Relaxed structures from a DFT study of these cases:
- C on O's site with added H near the interface of amorphous Al2O3 on bixbyite In2O3(001)
- C on O's site near the interface of amorphous Al2O3 on bixbyite In2O3(001)

They can include metastable forms and reference structures, such as a clean host or a free molecule. Learned potentials proposed many of the starting structures, and made any amorphous part.

A periodic cell (Al44CHIn48O137, charge +3), relaxed in r2SCAN:
231
Lattice="10.1571 0 0 0 10.1571 0 0 0 26.5713" pbc="T T T"
O 9.73 3.273 0.019
O 2.808 4.42 0.036
O 6.648 4.076 0.117
O 3.917 9.314 0.309
In 2.657 7.723 0.967
In 10.155 4.998 1.087
In 0.217 9.774 1.063
In 7.949 2.678 1.178
In 5.328 5.379 1.224
In 7.598 7.716 1.17
In 5.288 0.448 1.304
In 2.787 2.603 1.274
O 1.243 6.348 2.022
O 9.339 1.218 2.054
O 4.281 3.913 2.242
O 6.335 9.047 2.16
O 4.002 6.716 2.311
O 1.383 3.639 2.435
O 1.729 9.098 2.402
O 8.777 4.129 2.499
O 6.785 6.278 2.514
O 9.102 8.615 2.456
O 3.712 1.212 2.582
O 6.546 1.678 2.597
In 2.719 5.167 3.293
In 7.865 0.079 3.352
In 0.506 7.708 3.64
In 10.039 2.664 3.658
In 5.535 7.693 3.687
In 4.976 2.607 3.797
In 2.683 0.086 4.025
In 7.799 5.201 4.08
O 4.024 8.667 4.743
O 8.797 1.254 4.836
O 1.399 1.704 4.765
O 6.481 3.641 4.825
O 1.748 6.313 4.801
O 9.127 6.779 4.778
O 6.811 9.149 4.848
O 3.679 4.09 4.89
O 9.257 3.999 5.225
O 6.344 6.401 5.241
O 1.265 9.074 5.194
O 4.121 1.288 5.284
In 0.18 0.473 6.206
In 2.719 2.673 6.23
In 7.819 2.672 6.223
In 5.244 4.866 6.246
In 0.182 5.554 6.207
In 2.696 7.732 6.199
In 7.782 7.753 6.213
In 5.258 9.93 6.215
O 6.371 1.34 7.159
O 1.297 4.023 7.187
O 4.12 6.413 7.181
O 9.207 9.098 7.151
O 1.735 1.252 7.537
O 6.836 4.102 7.542
O 8.76 6.33 7.531
O 3.659 9.172 7.518
O 9.145 1.706 7.619
O 1.359 6.787 7.605
O 6.433 8.725 7.618
O 4.054 3.645 7.661
In 7.774 0.151 8.381
In 2.708 5.226 8.419
In 0.513 2.693 8.735
In 4.876 7.777 8.74
In 9.974 7.761 8.732
In 5.613 2.689 8.758
In 2.697 0.136 9.068
In 7.795 5.229 9.077
O 6.435 6.81 9.811
O 6.832 1.275 9.937
O 4.045 1.707 9.863
O 9.141 3.651 9.86
O 1.345 8.731 9.856
O 8.736 9.196 9.899
O 1.726 4.136 9.97
O 3.649 6.367 9.958
O 1.272 1.35 10.296
O 6.398 4.055 10.297
O 9.213 6.429 10.315
O 4.095 9.135 10.309
In 7.733 7.788 11.238
In 0.11 10.006 11.229
In 5.226 0.529 11.279
In 2.705 2.675 11.251
In 7.816 2.714 11.276
In 0.14 4.872 11.292
In 5.283 5.613 11.255
In 2.686 7.801 11.28
O 4.18 4.023 12.118
O 6.294 9.133 12.206
O 9.235 1.38 12.376
O 1.227 6.41 12.393
O 6.462 1.807 12.642
O 6.817 6.379 12.601
O 9.085 8.779 12.59
O 1.633 9.2 12.6
O 3.666 1.386 12.735
O 1.372 3.591 12.719
O 8.778 4.12 12.659
O 4.007 6.847 12.698
In 2.745 5.166 13.262
In 7.718 0.143 13.375
In 4.978 2.8 13.804
In 0.362 7.808 13.766
In 5.563 7.748 13.9
In 10.01 2.741 13.954
In 2.571 0.161 14.077
In 7.92 5.337 14.154
O 3.825 4.319 14.796
H 3.021 7.147 14.834
O 7.011 9.021 14.845
O 8.942 7.033 14.896
O 6.74 3.558 15.09
C 4.158 9.214 15.073
O 8.739 1.174 15.199
O 5.7 1.284 15.234
O 1.231 1.471 15.181
O 6.169 6.16 15.246
O 2.332 6.551 15.187
O 9.395 4.21 15.367
O 1.155 8.918 15.467
Al 7.248 1.974 15.798
Al 8.001 8.138 15.946
Al 0.048 0.225 16.135
Al 6.081 4.754 16.252
Al 3.192 4.984 16.337
Al 4.643 0.472 16.378
O 1.651 4.062 16.436
Al 0.044 4.833 16.797
Al 1.679 7.437 16.754
O 3.557 1.726 16.938
Al 1.871 2.278 16.879
O 9.146 9.121 16.923
O 4.669 4.224 17.16
O 0.185 6.562 17.218
O 7.504 4.923 17.379
O 7.046 7.688 17.356
O 0.598 1.177 17.578
O 7.327 2.113 17.57
O 3.002 6.321 17.564
O 5.657 10.047 17.631
O 1.409 8.644 18.047
Al 7.999 3.533 18.44
O 9.756 4.034 18.408
Al 7.464 6.357 18.389
Al 9.806 8.218 18.392
Al 4.056 3.124 18.46
Al 5.865 8.458 18.522
O 2.271 2.974 18.614
Al 6.551 0.904 18.786
O 4.161 8.24 18.968
O 5.952 6.546 19.241
Al 0.713 0.798 19.324
Al 3.748 6.416 19.285
O 5.014 1.886 19.44
O 8.771 7.001 19.442
Al 2.565 8.81 19.357
Al 0.991 3.676 19.57
O 4.156 4.567 19.643
O 6.846 9.442 19.624
O 6.914 3.979 19.729
O 9.721 9.588 19.662
O 2.413 0.35 19.785
O 7.698 1.506 20.091
O 2.136 7.288 20.122
O 0.2 2.234 20.266
Al 5.855 5.302 20.579
O 1.766 4.772 20.711
Al 8.219 9.901 20.704
Al 3.908 1.053 20.778
Al 6.427 2.615 20.92
O 4.323 6.351 21.169
Al 8.439 6.834 21.25
Al 3.565 4.239 21.423
O 3.036 2.444 21.539
Al 1.47 6.369 21.455
O 5.512 1.223 21.746
Al 9.21 2.322 21.672
O 7.152 5.78 21.746
O 3.673 9.491 21.749
O 5.373 3.96 21.771
O 7.878 8.434 21.821
O 9.924 6.178 21.989
O 9.107 0.586 22.097
O 7.695 3.036 22.131
Al 3.947 7.738 22.169
O 0.155 3.398 22.636
O 2.304 7.314 22.749
Al 1.86 2.807 22.919
O 1.456 0.946 23.019
Al 6.765 4.275 23.104
O 2.831 4.458 23.061
Al 2.904 10.135 23.194
Al 6.949 8.365 23.343
Al 10.117 0.076 23.436
Al 9.838 4.975 23.393
Al 5.685 1.197 23.473
O 5.204 7.858 23.471
O 0.056 8.555 23.959
O 6.883 10.064 24.012
O 4.084 0.868 24.141
O 8.291 4.723 24.149
O 6.075 2.751 24.171
O 5.897 5.369 24.283
O 0.839 5.79 24.526
O 7.853 7.374 24.467
Al 1.701 7.627 24.483
O 2.525 9.231 24.616
O 1.703 3.066 24.709
O 9.482 1.054 24.846
Al 2.436 4.833 24.784
Al 4.911 6.697 24.86
O 3.166 6.642 25.205
Al 7.385 5.752 25.321
Al 7.894 0.399 25.398
Al 9.376 7.788 25.396
Al 0.512 2.184 25.615
Al 3.254 0.338 25.738
Al 5.522 2.95 25.81
O 4.127 4.398 25.849
O 6.003 6.81 26.33
O 0.875 7.997 26.284
O 8.563 9.179 26.333
O 6.865 1.367 26.421
O 4.276 1.809 26.502
O 8.764 6.335 26.536
O 1.63 1.065 26.551

A periodic cell (Al44CHIn48O137, charge +3), relaxed in r2SCAN:
231
Lattice="10.1571 0 0 0 10.1571 0 0 0 26.5713" pbc="T T T"
O 6.596 4.061 0.104
O 1.984 4.559 0.219
O 3.887 9.433 0.325
In 2.666 7.747 0.934
In 0.111 4.965 1.038
In 7.897 2.698 1.136
In 7.612 7.739 1.145
In 0.225 9.821 1.078
In 5.285 0.551 1.248
In 2.729 2.818 1.188
In 5.324 5.416 1.192
O 9.322 1.237 2.095
O 1.202 6.434 2.134
O 6.319 9.092 2.13
O 4.222 4.024 2.222
O 4.005 6.783 2.307
O 1.73 9.151 2.414
O 3.665 1.337 2.529
O 8.777 4.144 2.478
O 6.776 6.32 2.504
O 9.081 8.651 2.466
O 6.513 1.733 2.618
O 1.398 3.627 2.653
In 7.833 0.118 3.309
In 2.666 5.243 3.289
In 5.516 7.745 3.637
In 0.49 7.756 3.637
In 4.924 2.672 3.739
In 9.998 2.681 3.655
In 2.671 0.156 3.965
In 7.798 5.224 4.026
O 1.357 1.707 4.832
O 6.446 3.68 4.815
O 9.116 6.808 4.796
O 4.018 8.721 4.757
O 8.754 1.264 4.86
O 3.66 4.145 4.901
O 1.745 6.35 4.883
O 6.8 9.191 4.85
O 6.325 6.443 5.229
O 1.264 9.11 5.208
O 4.102 1.337 5.275
O 9.217 4.029 5.252
In 0.161 0.495 6.187
In 2.692 2.711 6.195
In 7.786 2.693 6.183
In 5.223 4.904 6.2
In 0.168 5.585 6.188
In 2.683 7.782 6.188
In 7.764 7.779 6.176
In 5.239 9.963 6.171
O 6.344 1.358 7.17
O 1.274 4.06 7.208
O 4.111 6.44 7.206
O 9.204 9.119 7.176
O 6.8 4.117 7.542
O 8.755 6.371 7.546
O 1.721 1.285 7.597
O 9.115 1.73 7.631
O 6.427 8.752 7.624
O 3.649 9.208 7.564
O 4.02 3.667 7.674
O 1.366 6.836 7.666
In 7.77 0.166 8.349
In 2.694 5.253 8.398
In 0.501 2.699 8.714
In 5.578 2.697 8.71
In 4.872 7.802 8.711
In 9.977 7.797 8.724
In 7.777 5.241 9.029
In 2.68 0.174 9.095
O 6.416 6.82 9.82
O 6.814 1.271 9.929
O 4.03 1.754 9.948
O 9.126 3.661 9.855
O 8.743 9.237 9.929
O 1.726 4.134 9.972
O 3.642 6.391 9.993
O 1.331 8.773 9.985
O 6.365 4.045 10.289
O 9.197 6.439 10.305
O 1.256 1.371 10.399
O 4.086 9.165 10.351
In 5.242 0.54 11.245
In 7.787 2.711 11.223
In 0.151 4.883 11.223
In 5.241 5.584 11.188
In 7.764 7.787 11.181
In 2.677 2.733 11.29
In 2.708 7.834 11.307
In 0.103 10.003 11.298
O 4.1 4.116 12.207
O 1.27 6.423 12.217
O 6.316 9.117 12.187
O 9.173 1.367 12.406
O 6.827 6.288 12.548
O 6.414 1.822 12.623
O 8.77 4.133 12.611
O 9.091 8.751 12.651
O 1.391 3.637 12.809
O 3.999 6.967 12.806
O 3.618 1.38 12.868
O 1.644 9.171 12.947
In 7.661 0.144 13.386
In 2.672 5.325 13.44
In 0.361 7.593 13.731
In 5.713 7.639 13.732
In 4.93 2.874 13.759
In 9.94 2.787 13.86
In 7.886 5.275 14.138
In 2.418 0.423 14.225
O 8.841 7 14.817
O 3.886 4.446 14.88
O 6.827 9.013 14.869
O 6.627 3.671 15.041
O 1.628 6.424 15.049
O 8.45 1.239 15.191
O 0.823 1.35 15.181
O 5.622 1.368 15.183
O 6.189 6.273 15.342
O 9.283 4.11 15.369
Al 7.072 2.118 15.787
O 2.652 8.617 15.777
C 3.904 8.662 15.829
Al 7.929 8.086 15.862
H 4.381 7.697 16.102
Al 4.717 0.325 16.192
Al 9.722 0.562 16.247
O 3.175 1.202 16.199
Al 6.013 4.81 16.28
O 1.578 3.853 16.368
Al 3.164 4.663 16.451
O 9.277 9.067 16.623
Al 1.693 7.109 16.73
Al 10.151 4.739 16.75
Al 1.799 2.115 16.871
O 4.694 3.967 17.19
O 0.079 6.454 17.246
O 7.476 4.891 17.382
O 7.214 7.748 17.425
O 7.274 2.109 17.536
O 2.994 6.089 17.498
O 5.66 10.01 17.542
O 0.448 1.208 17.648
O 1.374 8.472 17.91
Al 9.786 8.115 18.287
O 9.768 3.935 18.372
Al 7.522 6.326 18.405
O 2.414 2.868 18.49
Al 7.987 3.476 18.467
Al 5.877 8.411 18.521
Al 4.161 3.216 18.704
Al 6.488 0.889 18.765
O 4.123 8.182 18.756
O 5.957 6.533 19.162
Al 2.524 8.743 19.224
Al 3.766 6.425 19.339
Al 0.641 0.717 19.384
O 4.935 1.768 19.371
O 8.811 6.967 19.446
Al 1.066 3.609 19.519
O 9.623 9.526 19.529
O 6.737 9.455 19.643
O 2.348 0.255 19.715
O 6.838 3.938 19.69
O 4.186 4.626 19.722
O 7.683 1.503 19.993
O 2.188 7.235 20.061
O 0.262 2.208 20.26
O 1.819 4.745 20.612
Al 5.905 5.347 20.622
Al 8.172 9.882 20.696
Al 3.959 0.998 20.821
Al 6.526 2.618 20.966
O 4.436 6.473 21.134
Al 8.536 6.851 21.272
O 3.092 2.433 21.497
Al 3.635 4.192 21.52
Al 1.575 6.325 21.471
O 5.583 1.252 21.739
Al 9.357 2.32 21.737
O 7.283 5.74 21.654
O 3.728 9.529 21.743
O 5.443 3.973 21.781
O 7.864 8.426 21.805
O 9.168 0.56 22.012
O 10.025 6.187 21.964
O 7.819 3.03 22.09
Al 4.03 7.774 22.24
O 0.252 3.437 22.617
O 2.381 7.342 22.726
O 1.471 0.964 22.928
Al 1.922 2.827 22.963
Al 6.928 4.247 23.127
O 2.816 4.493 23.05
Al 2.919 0.011 23.194
Al -0.001 0.059 23.417
Al 9.963 5.017 23.407
Al 6.944 8.33 23.386
Al 5.728 1.201 23.505
O 5.225 7.805 23.53
O 0.12 8.551 23.924
O 6.911 10.056 23.992
O 4.089 0.945 24.097
O 6.169 2.762 24.15
O 8.428 4.71 24.14
O 6.121 5.443 24.134
O 7.968 7.386 24.427
O 0.909 5.867 24.502
Al 1.758 7.658 24.495
O 2.521 9.308 24.612
O 1.737 3.032 24.719
O 9.493 1.054 24.772
Al 4.867 6.386 24.924
Al 2.446 4.825 25.071
Al 7.493 5.802 25.281
O 3.157 6.781 25.331
Al 7.932 0.369 25.401
Al 9.459 7.785 25.402
Al 0.48 2.206 25.623
Al 5.351 3.238 25.646
O 4.239 4.616 25.552
Al 3.225 0.442 25.752
O 6.067 6.768 26.286
O 0.904 8.056 26.292
O 8.626 9.162 26.314
O 4.246 1.974 26.428
O 6.925 1.218 26.499
O 8.819 6.348 26.527
O 1.595 1.101 26.555
O 9.605 3.212 26.561

A periodic cell (Al44CHIn48O137, net moment 1 μB), relaxed in r2SCAN:
231
Lattice="10.1571 0 0 0 10.1571 0 0 0 26.5713" pbc="T T T"
O 6.501 4.048 0.122
O 1.962 4.532 0.254
O 3.884 9.483 0.345
In 2.68 7.777 0.947
In 7.88 2.707 1.117
In 0.09 4.974 1.073
In 7.605 7.765 1.142
In 0.217 9.841 1.063
In 5.294 0.583 1.249
In 2.71 2.805 1.228
In 5.346 5.445 1.251
O 9.319 1.251 2.089
O 1.205 6.447 2.135
O 6.313 9.106 2.133
O 4.207 4.043 2.227
O 4.01 6.802 2.331
O 1.725 9.177 2.407
O 3.665 1.349 2.542
O 8.748 4.144 2.478
O 6.796 6.345 2.52
O 9.079 8.668 2.466
O 6.51 1.75 2.623
O 1.375 3.644 2.674
In 7.831 0.129 3.322
In 2.662 5.252 3.312
In 0.486 7.768 3.647
In 9.985 2.679 3.678
In 5.527 7.764 3.667
In 4.921 2.683 3.761
In 2.672 0.158 3.986
In 7.797 5.228 4.056
O 1.357 1.705 4.828
O 6.451 3.679 4.824
O 9.114 6.811 4.794
O 4.01 8.727 4.751
O 8.752 1.271 4.864
O 3.662 4.139 4.904
O 1.736 6.359 4.874
O 6.8 9.192 4.851
O 6.328 6.438 5.232
O 1.26 9.112 5.204
O 4.108 1.334 5.274
O 9.215 4.031 5.255
In 0.164 0.495 6.22
In 2.695 2.701 6.223
In 7.787 2.693 6.227
In 5.231 4.896 6.237
In 0.167 5.584 6.215
In 2.681 7.776 6.21
In 7.765 7.777 6.206
In 5.238 9.964 6.206
O 6.349 1.357 7.178
O 1.274 4.042 7.202
O 4.107 6.436 7.177
O 9.196 9.115 7.168
O 8.741 6.354 7.544
O 3.654 9.201 7.538
O 1.731 1.274 7.582
O 9.128 1.724 7.638
O 6.809 4.118 7.554
O 1.347 6.813 7.638
O 6.422 8.747 7.62
O 4.036 3.654 7.67
In 7.768 0.16 8.4
In 2.688 5.233 8.421
In 4.876 7.782 8.742
In 0.514 2.692 8.765
In 5.583 2.692 8.774
In 9.962 7.777 8.753
In 2.695 0.155 9.105
In 7.787 5.234 9.084
O 6.431 6.808 9.82
O 6.809 1.274 9.942
O 4.031 1.72 9.933
O 9.129 3.649 9.869
O 3.645 6.37 9.927
O 1.344 8.746 9.884
O 8.743 9.206 9.927
O 1.729 4.114 9.984
O 6.386 4.047 10.299
O 9.211 6.42 10.318
O 4.103 9.14 10.315
O 1.268 1.349 10.358
In 5.215 0.52 11.324
In 7.8 2.699 11.285
In 0.15 4.864 11.301
In 5.255 5.579 11.253
In 2.692 7.798 11.285
In 7.748 7.777 11.262
In 0.14 9.98 11.305
In 2.692 2.664 11.35
O 4.16 3.996 12.169
O 6.322 9.125 12.2
O 1.237 6.415 12.333
O 9.204 1.359 12.381
O 6.44 1.8 12.646
O 8.768 4.106 12.645
O 6.817 6.353 12.59
O 4.035 6.804 12.606
O 9.123 8.745 12.631
O 1.705 9.176 12.669
O 1.37 3.631 12.758
O 3.643 1.291 12.867
In 7.705 0.118 13.418
In 2.74 5.259 13.369
In 0.424 7.725 13.807
In 4.943 2.749 13.864
In 10.006 2.719 13.936
In 5.543 7.71 13.871
In 7.895 5.308 14.152
In 2.592 0.059 14.283
O 3.838 4.284 14.816
O 8.948 6.978 14.887
O 7.027 8.96 14.859
O 1.113 1.408 15.108
O 6.722 3.557 15.096
O 8.708 1.14 15.208
O 5.796 1.234 15.222
O 6.178 6.14 15.25
O 2.108 6.306 15.24
C 4.153 8.844 15.155
O 9.344 4.156 15.351
O 1.113 8.908 15.462
Al 7.262 1.99 15.796
H 3.934 8.12 15.954
Al 8.01 8.071 15.952
Al 10.15 0.185 16.111
Al 4.727 0.291 16.222
Al 6.045 4.743 16.258
Al 3.06 4.958 16.283
O 3.397 1.376 16.426
O 1.595 3.913 16.429
Al 0.04 4.795 16.738
Al 1.65 7.319 16.679
Al 1.886 2.155 16.779
O 9.143 9.072 16.934
O 4.635 4.139 17.133
O 0.103 6.521 17.226
O 7.476 4.889 17.401
O 7.062 7.63 17.369
O 0.615 1.107 17.552
O 7.314 2.07 17.567
O 2.865 6.163 17.634
O 5.588 9.941 17.637
O 1.456 8.527 18.036
O 9.762 3.96 18.342
Al 8 3.488 18.427
Al 7.584 6.337 18.408
Al 9.859 8.155 18.382
O 2.415 2.832 18.515
Al 4.149 3.217 18.551
Al 5.866 8.326 18.595
Al 6.531 0.841 18.754
O 4.146 8.038 18.984
Al 0.751 0.732 19.292
O 5.012 1.849 19.397
Al 1.073 3.621 19.405
Al 3.41 6.271 19.39
O 6.192 6.606 19.397
Al 2.592 8.741 19.364
O 8.89 6.971 19.464
O 6.831 9.421 19.629
O 9.743 9.554 19.632
O 6.928 3.929 19.729
O 4.272 4.589 19.658
O 2.454 0.294 19.773
O 7.721 1.469 20.06
O 0.287 2.209 20.196
O 1.873 4.874 20.334
O 2.114 7.331 20.294
Al 5.937 5.33 20.602
Al 8.242 9.849 20.687
Al 3.934 1.04 20.782
Al 6.48 2.592 20.925
O 4.299 6.298 21.215
Al 8.564 6.799 21.268
Al 3.669 4.265 21.422
O 3.098 2.496 21.526
Al 9.259 2.287 21.587
O 5.539 1.241 21.743
O 7.302 5.696 21.742
Al 1.66 6.193 21.65
O 5.437 3.966 21.791
O 7.905 8.386 21.818
O 3.74 9.517 21.776
O 9.166 0.556 22.041
O 10.05 6.138 22.014
O 7.754 2.973 22.114
Al 3.996 7.745 22.204
O 0.153 3.408 22.525
Al 1.835 2.873 22.833
O 2.522 4.696 22.751
O 1.494 0.988 22.948
O 2.4 7.378 22.863
Al 6.931 4.258 23.09
Al 2.938 0.015 23.207
Al 0.012 0.091 23.413
Al 9.951 4.975 23.413
Al 6.948 8.309 23.357
Al 5.738 1.204 23.487
O 5.222 7.764 23.501
O 0.112 8.585 23.958
O 6.908 10.038 23.989
O 4.116 0.934 24.129
O 6.166 2.75 24.169
O 8.427 4.686 24.177
O 6.12 5.414 24.172
O 7.952 7.385 24.447
Al 1.758 7.724 24.545
O 1.676 3.15 24.613
O 0.853 5.892 24.569
O 2.496 9.372 24.662
O 9.502 1.068 24.794
Al 4.835 6.383 24.897
Al 2.341 4.88 25.131
O 4.125 4.608 25.34
Al 7.487 5.803 25.274
Al 7.934 0.366 25.383
O 3.14 6.831 25.442
Al 9.454 7.779 25.398
Al 0.48 2.263 25.584
Al 5.282 3.288 25.586
Al 3.239 0.488 25.754
O 6.027 6.755 26.294
O 0.884 8.087 26.327
O 8.617 9.159 26.312
O 4.234 2.022 26.437
O 1.605 1.182 26.537
O 6.95 1.19 26.52
O 8.797 6.35 26.549
O 9.597 3.239 26.558

A periodic cell (Al44CHIn48O137, net moment 1 μB), relaxed in r2SCAN:
231
Lattice="10.1571 0 0 0 10.1571 0 0 0 26.5713" pbc="T T T"
O 6.495 4.052 0.109
O 1.956 4.521 0.257
O 3.881 9.479 0.332
In 2.676 7.778 0.95
In 7.871 2.702 1.11
In 0.083 4.965 1.085
In 7.603 7.763 1.141
In 0.211 9.843 1.06
In 5.29 0.576 1.24
In 2.702 2.794 1.233
In 5.348 5.44 1.259
O 9.308 1.248 2.075
O 1.201 6.445 2.123
O 6.304 9.099 2.122
O 4.2 4.034 2.217
O 4.003 6.794 2.322
O 1.717 9.171 2.393
O 3.656 1.336 2.53
O 8.733 4.136 2.469
O 6.794 6.343 2.513
O 9.073 8.667 2.455
O 6.501 1.744 2.608
O 1.36 3.639 2.667
In 7.818 0.12 3.314
In 2.654 5.244 3.307
In 0.469 7.757 3.638
In 9.97 2.669 3.671
In 5.512 7.756 3.66
In 4.908 2.668 3.753
In 2.657 0.147 3.977
In 7.779 5.214 4.048
O 3.99 8.715 4.742
O 1.338 1.688 4.814
O 6.434 3.664 4.812
O 9.094 6.799 4.78
O 6.781 9.183 4.841
O 8.736 1.257 4.854
O 3.642 4.122 4.893
O 1.714 6.342 4.863
O 9.193 4.014 5.242
O 6.305 6.424 5.219
O 1.239 9.097 5.191
O 4.091 1.32 5.264
In 0.141 0.475 6.207
In 2.671 2.681 6.207
In 7.765 2.674 6.212
In 5.208 4.88 6.222
In 0.142 5.568 6.195
In 2.657 7.762 6.193
In 7.74 7.761 6.189
In 5.215 9.945 6.192
O 6.327 1.333 7.174
O 1.241 4.02 7.184
O 4.079 6.416 7.158
O 9.17 9.097 7.163
O 6.776 4.09 7.539
O 8.715 6.332 7.529
O 3.628 9.183 7.536
O 1.703 1.255 7.573
O 9.095 1.701 7.631
O 1.321 6.801 7.626
O 6.398 8.725 7.612
O 4.005 3.629 7.663
In 7.741 0.137 8.387
In 2.65 5.207 8.384
In 5.547 2.645 8.745
In 0.482 2.672 8.743
In 4.846 7.761 8.714
In 9.931 7.759 8.725
In 2.664 0.132 9.091
In 7.761 5.201 9.052
O 6.39 6.767 9.8
O 4.005 1.678 9.938
O 9.095 3.626 9.859
O 3.591 6.347 9.893
O 1.292 8.737 9.888
O 8.708 9.184 9.93
O 6.769 1.22 9.957
O 1.7 4.098 9.977
O 6.356 3.987 10.272
O 9.177 6.407 10.306
O 4.068 9.094 10.332
O 1.232 1.33 10.353
In 5.18 5.496 11.144
In 7.721 7.747 11.223
In 2.61 7.761 11.244
In 5.183 0.467 11.321
In 2.659 2.635 11.32
In 7.765 2.662 11.264
In 0.117 4.851 11.267
In 0.092 9.978 11.294
O 4.123 3.953 12.158
O 6.308 9.062 12.242
O 9.159 1.349 12.386
O 1.152 6.402 12.378
O 6.768 6.266 12.524
O 3.921 6.703 12.53
O 8.734 4.096 12.623
O 6.411 1.746 12.674
O 1.344 3.599 12.743
O 9.06 8.765 12.659
O 1.694 9.166 12.697
O 3.631 1.268 12.9
In 7.648 0.094 13.426
In 2.657 5.201 13.371
In 5.442 7.487 13.664
In 4.944 2.771 13.834
In 0.388 7.763 13.823
In 9.946 2.736 13.89
In 7.921 5.334 14.127
In 2.516 0.14 14.286
O 3.87 4.314 14.801
O 8.801 7.138 14.84
O 0.987 1.452 15.101
O 6.813 3.599 15.081
O 6.695 9.126 15.127
O 8.611 1.06 15.207
C 5.132 8.845 15.23
O 9.409 4.246 15.301
O 6.239 6.156 15.251
O 2.199 6.348 15.25
O 5.688 1.451 15.381
O 1.16 8.941 15.467
Al 7.257 2.031 15.824
H 5.068 8.071 16.006
Al 7.868 8.101 15.998
Al 10.107 0.183 16.113
Al 6.096 4.749 16.248
Al 4.771 0.295 16.268
O 3.199 1.039 16.251
Al 3.1 4.969 16.28
O 1.64 3.902 16.4
Al 1.862 2.119 16.737
Al 0.086 4.8 16.725
Al 1.689 7.316 16.693
O 9.105 9.054 16.918
O 4.676 4.122 17.115
O 0.125 6.532 17.173
O 7.495 4.919 17.423
O 6.994 7.648 17.434
O 0.592 1.102 17.55
O 7.369 2.097 17.593
O 2.872 6.146 17.649
O 5.545 10.022 17.754
O 1.463 8.523 18.039
O 9.81 3.961 18.314
O 2.483 2.797 18.449
Al 8.04 3.52 18.448
Al 9.864 8.145 18.367
Al 7.558 6.351 18.454
Al 4.202 3.262 18.575
Al 5.847 8.364 18.684
Al 6.573 0.885 18.8
O 4.133 8.028 19.007
Al 0.757 0.724 19.288
O 5.057 1.908 19.429
Al 1.128 3.603 19.368
Al 3.355 6.247 19.42
Al 2.588 8.743 19.386
O 6.215 6.661 19.489
O 8.909 6.964 19.454
O 9.751 9.547 19.62
O 6.966 3.966 19.748
O 4.309 4.619 19.663
O 6.857 9.458 19.669
O 2.467 0.305 19.761
O 7.772 1.507 20.085
O 0.322 2.215 20.172
O 1.911 4.898 20.258
O 2.088 7.341 20.308
Al 5.949 5.356 20.648
Al 8.276 9.842 20.711
Al 3.95 1.053 20.789
Al 6.486 2.616 20.942
O 4.279 6.291 21.242
Al 8.582 6.793 21.276
Al 3.691 4.278 21.432
O 3.105 2.513 21.506
Al 9.251 2.287 21.553
O 5.551 1.247 21.745
Al 1.67 6.188 21.665
O 5.447 3.975 21.801
O 7.321 5.7 21.774
O 7.932 8.381 21.823
O 3.744 9.52 21.767
O 9.197 0.56 22.032
O 10.062 6.122 22.007
O 7.759 2.973 22.132
Al 3.997 7.75 22.221
O 0.149 3.408 22.489
O 2.495 4.705 22.701
Al 1.826 2.878 22.814
O 1.508 0.996 22.935
O 2.401 7.387 22.869
Al 6.949 4.249 23.12
Al 2.944 0.018 23.204
Al 0.028 0.098 23.418
Al 9.958 4.961 23.416
Al 6.962 8.302 23.36
Al 5.75 1.2 23.491
O 5.233 7.766 23.499
O 0.111 8.588 23.951
O 6.924 10.036 23.976
O 4.125 0.931 24.121
O 6.167 2.751 24.168
O 8.439 4.677 24.191
O 6.128 5.413 24.176
O 7.959 7.375 24.445
O 1.656 3.173 24.59
O 0.857 5.894 24.56
Al 1.756 7.729 24.551
O 2.492 9.379 24.654
O 9.508 1.076 24.785
Al 4.837 6.374 24.903
Al 2.333 4.892 25.151
O 4.114 4.601 25.302
Al 7.49 5.798 25.288
Al 7.943 0.367 25.379
O 3.14 6.827 25.439
Al 9.456 7.777 25.397
Al 0.48 2.275 25.58
Al 5.272 3.287 25.582
Al 3.237 0.492 25.752
O 6.024 6.751 26.293
O 0.887 8.084 26.313
O 8.62 9.159 26.302
O 4.228 2.023 26.427
O 1.605 1.189 26.52
O 6.943 1.19 26.501
O 8.799 6.35 26.55
O 9.589 3.241 26.552
